First-principles data

Q: What does HSE06 hybrid DFT give for Li1 O5 Si1 Ta1 [P2$_{1}$/c]?
A: The theoretical direct gap E$_{g}$^dir is 5.53 eV.

Task: estimate the r2SCAN meta-GGA result for Al1 Co2 Hf1 [Fm$\bar{3}$m].
Answer: E$_{form}$ -0.55 eV atom⁻¹